Computed values

unsupported 2-cation-layer ZrO₂ (110) slab cleaved from the centrosymmetric orthorhombic Pbcn phase, indexed on a 5.0 × 5.6 × 5.2 Å cell, bare, held to its symmetry by HSE06 on r2SCAN+rVV10 geometries (remark: not checked against measurements) → bulk energy of the parent phase with respect to monoclinic P21/c bulk 112.1 meV per cation